DFT results

the conversion of cyclo[C(CH3)(NCH3)N(CH3)Si]* into SiN(C(CH3)(NCH3))(CH3)* on nickel(111) was studied in r2SCAN+rVV10//rev-vdW-DF2 (remark: the same calculation in rev-vdW-DF2 missed its lab check; a bond is so stretched that an adsorbate may be little more than its pieces; the saddle has no imaginary mode on a rigid slab), where its energy barrier for the surface reaction from the adsorbed initial state equals 0.04 eV. Within rev-vdW-DF2, the reaction NH3* → NH2* + H* on Ru(10-15) precovered with 1.2 DMBD per nm² (1.69 nm² cell, dmbd: 2,3-dimethylbutadiene) (remark: this method missed its lab check on clean surfaces' barriers) is found to have an energy barrier for the surface reaction from the adsorbed initial state of 0.74 eV and an activation energy of the reverse reaction from the separately adsorbed products of 1.47 eV. Within r2SCAN+rVV10, SiH3(NMe2) adsorbed on bare monoclinic ZrO2(001) (coverage 0.93 per nm², intact) (remark: the surface is metastable, as it has a lower form; at best metastable, as a reacted form is lower in r2SCAN+rVV10) is found to have an adsorbate net charge from Bader analysis of 0.39 e and an adsorption-induced vacuum level shift of -0.37 eV. Within r2SCAN with semicore states, an O atom (bonded to 3 Ga at 1.77 to 1.95 Å) in amorphous Ga2O3 (defect-free, quenched sample 8) (remark: such values missed their lab check; a learned potential made the glass) is found to have an oxygen-17 quadrupolar coupling C_Q of 5.47 MHz. Within r²SCAN, an added Mo atom in a-Y2Si2O7 (charge 0, mean over cells) (remark: a learned potential made the glass) is found to have an atoms-in-molecules charge of Mo in the pre-migration state of 1.08 e, a total spin moment at the initial state (IS) of the hop of 3 Bohr magnetons, a nearest-neighbour distance of Mo in the initial state of migration of 1.98 Å and a glass strain energy at the initial minimum of the migration path of 7.21 eV. an extra Co atom in amorphous TeO2 (charge +2, mean over cells) was studied in r²SCAN (remark: not checked against measurements; a learned potential made the glass), where its diffusion barrier for 10 Å of travel starting at the global-minimum site equals 1.58 eV. Within r2SCAN on r2SCAN+rVV10 geometries, a Si atom (in C6H16NSi; bonded to 2 H and N, and to O and Cu of the surface) of reacted SiH3(NiPr2) (split into C6H16NSi (on Cu and O) and H (on Cu)) on bare (111) face of Cu2O (coverage 0.81 per nm²) (remark: another termination may be more stable; the surface is metastable, as it has a lower form; includes a rearrangement of the slab; other products may be lower) is found to have a ground-state Bader charge of Si of 2.86 e, a Bader charge of Si with the core hole (hole charge included) of 2.33 e and a Bader electrons gained by the adsorbate upon core-hole creation (overestimates the charge transfer) of 0.46. A surface O atom (bonded to 2 Zn, and to Al of the adsorbate; 0.1 Å above the adsorbate-free surface's top heavy atom) beside the adsorbed product of the step AlMe2* → AlMe* + Me* (earlier: AlMe3 monomer dissociates at its bond to Me) on bare wurtzite ZnO(10-10) (coverage 0.75 per nm²) was studied in r2SCAN on r2SCAN+rVV10 geometries (remark: the product may have lower forms), where its ground-state Bader charge of O equals -1.40 e and its Bader charge of O with the core hole (hole charge included) equals -0.84 e. SiH3N(CH3)2(a) → N(CH3)2(a) + SiH3(a) on Si-terminated CoSi2(111) with 6.3 adsorbed CH2CHCH2 per nm² (1.12 nm² cell) was studied in harmonic transition-state theory on optB88-vdW//rev-vdW-DF2 (remark: the same calculation in rev-vdW-DF2 missed its lab check on clean surfaces' barriers; the surface itself rearranges; the barrier may be too high, as the path starts above the reactants' lowest state; the layer rearranges into a higher form than its reference, and a lower one may exist; the search may have missed a lower arrangement of the layer; the barrier may be too low, as DFT didn't follow the whole path; a lower path may have been missed; may be too fast, as any rise to the separated fragments isn't counted), where its log10(kf/s⁻¹) at 200 °C equals -66.0, its log10(kf/s⁻¹) at 300 °C equals -53.0 and its log10(kf/s⁻¹) at 400 °C equals -43.8. Within HSE06-D3(BJ)//r2SCAN+rVV10, the etch step (*N)2(*NH)SiF + H2O(g) → (*N)2SiF(OH)···*NH2 (H2O adding across the Si-N back bond (to *NH)) on amorphous Si3N4 with 4.3 NH2 and 4.3 NH per nm² (at the Si that starts bonded to F at 1.61, N at 1.70, N at 1.78 and N at 1.82 Å, 1.16 nm² cell) (remark: not checked against measurements; one patch of a glass that a learned potential made; one site of one small amorphous model; the surface is metastable, as it has a lower form) is found to have an adsorption energy E_ads before reaction (negative = exothermic) of -0.67 eV. a single oxygen vacancy near the interface between (100)-oriented orthorhombic Hf0.5Zr0.5O2 and the amorphous Al2O3 beneath it (3.3 Å into the orthorhombic Hf0.5Zr0.5O2 from interface 1, at a site bonded to 1 Hf + 2 Zr) was studied in HSE06 (remark: one site in one model), where its total spin moment in charge state +2 equals 0.00 Bohr magnetons and its shortest Hf-Zr distance across the vacancy in charge state +2 equals 3.89 Å. Within PBEsol on rescaled r2SCAN geometries, a substrate-free layer, 1.14 nm thick, parallel to the (100) plane of Rh (Fm-3m, no. 225) (6 atomic layers, with 6.9 Cl atoms/nm² adsorbed in an ordered layer on the top face, 300 K, current along [011]) (remark: not checked against measurements; functionals differ widely on its moments) is found to have a ballistic conductance divided by width (Gb/W) of 20.1 G₀/nm, an area-specific ballistic conductance G_bal/A of 1.38 ×10¹⁵ S/m², a ratio of ballistic conductance per cross-sectional area to that of the bulk of 0.591, a CRTA conductivity divided by the bulk value at identical τ of 0.386 and a ballistic conductance normalized to the clean-film value in the same crystallographic direction of 0.735. Within HSE06 ΔSCF on r2SCAN+rVV10 geometries, an N atom (in C11H24N3Zr; bonded to 2 C and Zr) of reacted ZrCp(NMe2)3 (turned into C11H24N3Zr (with H from the slab, on Hf and O)) on hydroxylated monoclinic HfO2(001) surface (7.6 bridging OH/nm²) (coverage 0.95 per nm²) (remark: its lab check passed, but had no case like this; other products may be lower) is found to have a N 1s core ionization energy (relative to the vacuum level of the surface with no adsorbate, calibrated using one experimental peak) of 402.64 eV. the reaction Ti(N(CH3)2)2Cl2* → Ti(CH3NCH2)(N(CH3)2)Cl2* + H* on Si/Ti-terminated Ti5Si3(0001) was studied in harmonic transition-state theory on r2SCAN+rVV10//rev-vdW-DF2 (remark: the same calculation in rev-vdW-DF2 missed its lab check on barriers; run without spin, with rev-vdW-DF2's change with spin added; the program warned about an electronic state; the barrier may be far too high, as the path may not begin at the reactant's lowest pose; it probably has a faster way to split), where its log10(kf/s⁻¹) at 200 °C equals 8.1, its log10(kf/s⁻¹) at 300 °C equals 8.9, its log10(kf/s⁻¹) at 400 °C equals 9.6, its base-10 logarithm of the per-site reverse rate constant in s⁻¹ at 300 °C and unit coverages equals -2.7 and its log10 of the reactive sticking coefficient at 300 °C equals 0.0. CuI (F-43m) (in shear on (111) along [11-2], other stresses relaxed) was studied in RPBE (remark: not checked against measurements; another distortion may set in much earlier), where its engineering shear strain at peak shear stress equals 36.8 %. Within r²SCAN, substitutional Zr on the Ti site at the maximum of the generalized stacking fault energy (GSFE) curve for 1/3[-12-10] slip on the (10-10) plane in Ti (P6_3/mmc, no. 194) (remark: not checked against measurements; this method probably overstates the magnetism) is found to have an E_seg at the site nearest the fault plane, negative for binding of -0.275 eV.